Computed values

brookite TiO$_{2}$ [Pbca, #61], uniaxial [001] strain of -2% by DFT-PBE => hole effective mass m$_{h}$* harmonically averaged over directions 1.561 m_e, E$_{strained}$ − E$_{unstrained}$ 2.868 meV atom⁻¹, stress along the uniaxial loading direction (positive for tension) -4.034 GPa [experiment: unstrained TiO2 (anatase, I41/amd): hole mass 0.8 m_e]